{"compound": "a free-standing (100) film of 6 cation layers cut from polar orthorhombic (Pca21) ZrO2", "system": "polar axis c, with 2 H2O taken up on each face per 26 Å² cell", "method": "PBEsol on r2SCAN+rVV10 geometries", "remark": "not checked against measurements; sensitive to the arrangement of H", "vacuum-level difference ΔE_vac between the two sides (absolute value) [eV]": 0.00}
{"compound": "freestanding HfO₂ membrane with (112) faces and 8 cation layers, derived from the tetragonal P42/nmc polymorph", "system": "hkl in the 3.6 × 3.6 × 5.2 Å cell setting, NH-for-O substitution at 1 per 36 Å² on each face", "method": "r2SCAN on r2SCAN+rVV10 geometries", "remark": "not checked against measurements; it may have no barrier to the lower form; sensitive to the arrangement of H; only metastable", "vacuum-level difference ΔE_vac between the two sides (absolute value) [eV]": 0.00}
{"compound": "unsupported (100) nanosheet comprising 6 cationic layers of antipolar Pbca-Hf₀.₅Zr₀.₅O₂", "system": "indices based on a 10.0 × 5.2 × 5.1 Å unit cell, layered Hf/Zr ordering, 3 adsorbed H₂O per face, 27 Å² surface cell", "method": "r2SCAN on r2SCAN+rVV10 geometries", "remark": "not checked against measurements; some molecules are loosely bound and turn easily; sensitive to the arrangement of H", "vacuum-level difference ΔE_vac between the two sides (absolute value) [eV]": 1.38}